First-principles data

With PBE, we obtain for MgZnSe2 (space group P3m1) (+2.25% uniaxial strain along [11-20], other dimensions held) a directionally averaged hole effective mass (harmonic mean) of 0.348 m_0, a strain energy of 2.835 meV/atom and a tension-positive uniaxial stress of 1.665 GPa. With PBEsol, we obtain for AuK5O2I2 (space group Pbam, No. 55) (remark: doubtful: the result may have an error that comes from the set-up or the analysis) a directionally averaged hole effective mass (harmonic mean) of 6.684 m_0. Calculations on SnAlMg6 (space group P-6m2, No. 187) with r²SCAN yield a V/N of 21.4 Å3/atom. With PBEsol, we obtain for Al2KRbCl8 (space group Cmmm, No. 65) (remark: doubtful) a directionally averaged hole effective mass (harmonic mean) of 3.123 m_0. Calculations on ZnSe with HSE06 yield a theoretical band-gap energy of 2.70 eV. Measurements on ZnSe (F-43m) find a band gap of 2.67 eV (zincblende). With PBEsol, we obtain for Zn3HgS4 (space group P3m1, No. 156) (sheared by +3.38% between the [1-100] and [11-20] axes) a theoretical smallest direct gap of 0.677 eV. With r²SCAN, we obtain for WTiO5 (space group Amm2, No. 38) ((001) in-plane biaxial strain of +2.4%) a maximum first-shell bond length around oxygen of 2.023 angstrom and an ε⊥ (normal to the (001) plane) of -1.423 %. With r²SCAN, we obtain for Ga2In3P2As3 (space group R3m, No. 160) (at 3 GPa) a V/N of 24.1 Å3/atom.